NbV<sub>3</sub>O<sub>8</sub> (space group Pm) was studied in DFT (PBEsol), where its unit-cell edge length a equals 5.993 angstrom, its lattice constant b equals 3.855 angstrom and its lattice parameter c equals 8.579 angstrom.

Within DFT (PBEsol), yttrium at the cadmium position (Y<sub>Cd</sub>) in chalcopyrite CdSnAs<sub>2</sub> (sublattice concentration 1/8) is found to have an energy of substitution of -0.87 eV.

Fe<sub>3</sub>Ni (space group P2/m) was studied in DFT (PBEsol), where its total spin magnetic moment of the cell equals 32.54 μB and its maximum local spin moment equals 2.497 μB.

Within DFT (PBEsol), V<sub>3</sub>Cr<sub>2</sub>Al<sub>2</sub> (space group R-3m) is found to have a speed of sound (shear waves, polycrystal) of 3.691 km s⁻¹ and a Debye temperature (elastic) of 522.1 K.

Within HISS+SOC, the (001) surface of Cs2PdH2 (space group Pnnm) (10.8 Å film) is found to have a calculated E<sub>gap</sub> of 2.40 eV.

Within DFT (r2SCAN), AgCuF<sub>6</sub>(11-20) (space group R-3) (5.2 Å thick film) is found to have a γ<sub>surf</sub> of 0.58 J/m².

NiAl5 (space group P-3m1) was studied in DFT (LDA) (remark: doubtful: it includes the strain energy of another functional's geometry), where its formation enthalpy equals -0.15 eV per atom.

A neutral nitrogen-site vacancy (V<sub>N</sub>) (next to 3 Ga and 1 In) in In<sub>2</sub>Ga<sub>4</sub>N<sub>5</sub>As (space group P3) (supercell size: 36 atoms) was studied in DFT (PBEsol), where its calculated largest spacing between adjacent energy levels near the Fermi level equals 1.058 eV and its calculated energy separation between the highest filled and lowest empty states equals 0.000 eV.

Within r2SCAN+SOC, neutral antisite tantalum on the hafnium sublattice (Ta<sub>Hf</sub>) in HfTa<sub>2</sub>Nb<sub>2</sub> (space group R-3m) (supercell size: 35 atoms, reference: pure elements) is found to have an E<sub>f</sub> of -0.18 eV.

Within hybrid DFT (HSE06), a neutral germanium-site vacancy (V<sub>Ge</sub>) (next to 2 Ge, 1 Mo and 5 Pt) in MoPt<sub>2</sub>Ge<sub>3</sub> (space group Pmc2<sub>1</sub>) (supercell size: 24 atoms, reference: pure elements) (remark: doubtful: it includes the strain energy of another functional's geometry) is found to have an E<sub>f</sub> of 2.72 eV.

CaSnO<sub>3</sub>(110) (space group Cmcm) (6.0 Å thick film) was studied in DFT (PBEsol), where its γ<sub>surf</sub> equals 1.30 J/m².

Y<sub>2</sub>MnAsO<sub>8</sub>(100) (space group I-4m2) (3.5 Å thick film) was studied in r2SCAN+rVV10, where its electron affinity (EA) equals 4.49 eV.